First-principles data

Task: estimate the binary-encounter-Bethe (BEB) theory on G0W0 levels//ωB97X-D3(BJ) result for gaseous GaHFCl (name: chlorofluorohydridogallium) (remark: not checked against measurements).
Answer: total electron-impact ionization cross section at 200 eV 6.33 Å², total electron-impact ionization cross section at 500 eV 4.09 Å² and total electron-impact ionization cross section at 1000 eV 2.61 Å²

Task: estimate the binary-encounter-Bethe (BEB) theory on G0W0 levels//ωB97X-D3(BJ) result for gaseous ReO3(OH) (name: hydroxotrioxorhenium) (remark: not checked against measurements).
Answer: total electron-impact ionization cross section at 200 eV 9.24 Å², total electron-impact ionization cross section at 500 eV 5.84 Å² and total electron-impact ionization cross section at 1000 eV 3.65 Å²